DFT results

Rhenium on the gallium site (ReGa) in Ga$_{7}$AlAs$_{8}$ (F-43m, cubic) (atomically ordered alloy, substitution at the 4a Wyckoff site, 4 neighbouring As atoms, average site–As distance 2.46 Å) was studied in DD-RSH-CAM (remark: spin-orbit coupling matters here, and is left out; less sure for a partly filled d or f shell; a charge may not be stable), where its transition level above valence band (0/-1) equals 1.62 eV and its transition level below conduction band (0/-1) equals 0.09 eV.
Within r2SCAN ΔSCF, a Ga atom (neighbours O at 1.86, 1.95, 1.98 and 2.25 Å; H at 1.55 Å; nearest metal Ga at 3.02 Å; 1.55 Å from the defect) at an O vacancy holding one H (charge -1; as H on metal; the missing O was bonded to 3 Ga; nearest metals Ga at 1.9 Å, Ga at 2.0 Å, Ga at 2.5 Å, Ga at 2.9 Å and Zn at 3.0 Å) in amorphous Ga-Zn oxide (Ga:Zn = 5:1) (remark: not checked against measurements; a learned potential made the glass; metals trap two of the electrons; includes a lasting rearrangement of the glass; without the cell's charged background, about 0.2 eV higher per unit of positive charge) is found to have a core-level Ga 2p binding-energy shift (relative to its element's mean in the defect-free film) of -0.18 eV.
Within r²SCAN, rhodium interstitial in amorphous GeO$_{2}$ (charge state q = -1, electron chemical potential at midgap, average over the cells' most stable sites) (remark: not checked against measurements; a learned potential made the glass) is found to have a solution energy (against bulk Rh) of 3.51 eV and a solution energy (against a free Rh atom) of -1.90 eV.
CdI$_{2}$(s) → CdI$_{2}$(g) (layered, space group P3m1, Z = 10 per primitive cell) was studied in rev-vdW-DF2 (remark: this method missed its lab check on differences between like compounds; this functional's sublimation energies depend on the pseudopotentials), where its static sublimation energy (no vibrations) equals 137.7 kJ/mol and its sublimation enthalpy at 298 K (estimated as the static energy minus 2RT) equals 132.7 kJ/mol.
Within r2SCAN molecular dynamics, the recoil ejection of HCl from the surface of α-quartz SiO$_{2}$(0001) with 9.7 geminal silanols per nm² after addition of 4.2 HCl per nm² (0.381 eV recoil of HCl as a whole along the outward surface normal, no covalent bonds to the surface, H 0.93 Å below the highest atom, 1.44 nm² cell, 0 K, single trajectory) (remark: may be off, as the trajectory didn't conserve energy well) is found to have a gain in potential energy (at 314.8 fs) of 0.18 eV and a gain in potential energy (at 383.8 fs) of 0.23 eV.
An Al atom (bonded to 4 O at 1.73 to 1.80 Å; 3.4 Å from the defect's centre; 2.3 Å into the amorphous Al2O3 from the interface) at an O vacancy (charge +2; 1.2 Å into the amorphous Al2O3 from the interface) in a stack of a-Al$_{2}$O$_{3}$/a-InGa$_{3}$Zn$_{2}$O$_{8}$ stack was studied in r2SCAN ΔSCF on HSE06 geometries (remark: atoms' shifts narrowly missed their lab check; one small model of the interface; includes a wider rearrangement of the stack; atoms move off their sites; the frozen core made Al's shifts 12% off in test molecules), where its core-level Al 2p binding-energy shift (relative to the same atom without the defect) equals 0.95 eV.
Within PBEsol ΔSCF on r2SCAN geometries, the vacancy-magnesium pair (VO–MgAl) in rhombohedral perovskite lanthanum aluminate (charge -1, atom: Al with 5 O at 1.91 Å, 1.9 Å from the defect) (remark: such values missed their lab check, which had only other elements) is found to have a core-level Al 2p binding-energy shift (relative to the perfect crystal) of -0.55 eV.
HfO$_{2}$:(Ca,Mo) in the polar Pca2₁ phase, on 3.12% and 3.12% of cation sites respectively (zero stress, single Hf$_{30}$CaMoO$_{64}$ SQS, homogeneous polarization switching via Pbcm, O ions crossing the cation planes) was studied in r2SCAN+rVV10 (remark: this method missed its lab check; real films switch at far lower fields), where its intrinsic coercive field from the path's steepest slope (forward) equals 18.4 MV/cm and its intrinsic coercive field from the path's steepest slope (backward) equals 19.1 MV/cm.
Within ωB97M-V//r2SCAN+rVV10, the reaction Al(NMe2)* + F* + Ga(NMe2)3(g) → Al(NMe2)2* + GaF(NMe2)2(g) at a top Al atom (originally bonded to 6 F) on α-AlF$_{3}$(01-12) at the hexacoordinated surface site (simulation cell with a 1.92 nm² cross-section parallel to the surface) (remark: not checked against measurements; a state may be metastable) is found to have a reaction energy of the ligand's uptake of 0.49 eV.
Within r2SCAN + harmonic transition-state theory, an O vacancy near the SiO$_{2}$/4H-SiC interface on the polar basal-plane faces (3.5 Å into the amorphous SiO2 from interface 1, the Si face, (0001), of 4H-SiC against SiO2, total charge 0, reaction: Si-Si + NH3 → Si-NH2 + H-Si) (remark: one path at one site in one model; the bonds that change differ from those named; more than one step, with one saddle converged; only H's modes are counted, with one too many at the saddle; no tunnelling; not checked against measurements) is found to have a kinetic isotope effect on the forward rate, hydrogen over deuterium (at 125 °C) of 1.0, a kinetic isotope effect on the forward rate, hydrogen over deuterium (at 400 °C) of 1.0, a kinetic isotope effect on the reverse rate, hydrogen over deuterium (at 125 °C) of 0.4 and a kinetic isotope effect on the reverse rate, hydrogen over deuterium (at 400 °C) of 0.6.
Within ωB97M-V/C-PCM//B3LYP-D4, Sn–O bond cleavage in Sn(OH)$_{3}$-OSn(OH)$_{3}$ (a cluster model of SnO$_{2}$) by HF in aqueous solution (alternative path (not the lowest found) with the incoming ligand adding to the metal first, 6 extra explicit waters, 1 M etchant) (remark: this method missed its lab check; the metal has fewer neighbors than in many solids, so may react far more easily than its film; the metal may hold too few waters; ωB97M-V's barriers on metals are below measured ones; forms with a further bridge, which can be much lower, were left out) is found to have a Gibbs energy barrier at 25 °C (largest rise from the reactants or any minimum reached first) of 58.6 kJ/mol.
the aqueous cleavage of the Si-Ge bond of SiH-Ge at a corner of a ten-atom cage cut from silicon and capped with H, as on a (111) face, with Si elsewhere (a cluster model of SiGe) by F⁻ (3 extra explicit H2O, [etchant] = 1 M, associative pathway) was studied in ωB97M-V/SMD//B3LYP-D4 (remark: this method missed its lab check), where its electronic energy of the product complex relative to the separated reactants equals -50.3 kJ/mol.
The band of the Ga-O stretch of OH bonded to Ga (the lower in wavenumber of 2 such; one mode per cell) at the reacting site after the step O-ZrCl3* + H2O → O-ZrCl2(OH)* + HCl (earlier: ZrCl4 binds at O-H and loses Cl as HCl) on a-InGaZnO$_{4}$ (6.9 OH/nm²) (cell covering 1.2 square nanometres) was studied in GGA-PBEsol (remark: such values missed their lab check in r2SCAN+rVV10; one small patch, and a learned potential made the glass; other bonds also changed, which the equation doesn't show; the product may have lower forms), where its harmonic wavenumber equals 607 cm-1.
Within r2SCAN molecular dynamics, the recoil ejection of Mo from the surface of monolayer of MoS2, then modified (S replaced by O: 2.9 per nm²) (kick along the outward normal to the Mo atom, which has 4 Mo-S and 2 Mo-O bonds to the surface and lies 1.66 Å below the highest atom, 1.40 nm² cell at 0 K) (remark: not checked against measurements; it probably has to squeeze past another atom) is found to have a threshold recoil energy of 19.3 eV and a ratio of the threshold recoil energy to the frozen-atom removal energy of 1.38.
Within DD-r2SCAN, the hydrogen-aluminum pair ($\mathrm{H_{i}}$–$\mathrm{Al_{C}}$) in carbon (Fd-3m, cubic) (total magnetic moment 0 μB for q = 0 and 1 μB for q = -1) (remark: the pair isn't bound at some charges; one vibration describes it poorly; such values missed their lab check) is found to have a Huang Rhys factor (charge 0, from the geometry of charge -1) of 13, an effective phonon energy (charge 0, along the 0/-1 configuration coordinate) of 136 meV, an effective phonon energy (charge -1, along the 0/-1 configuration coordinate) of 109 meV and an emission width at 0 K (hole capture at charge -1) of 0.20 eV.
Within r²SCAN, the Ti_Ir + H_i defect complex in iridium (Fm-3m, cubic) (cell with 108 lattice sites, defect–defect distance 4.30 Å, 1 bridging host atom, H 6-fold coordinated to Ir) (remark: not checked against measurements) is found to have a binding energy (positive if they attract) of 0.038 eV.